Cd2Sn2Se3Te (P4mm)
functional: DFT (PBEsol)
DOS near EF (about ±0.2 eV): 0.152 states/eV per atom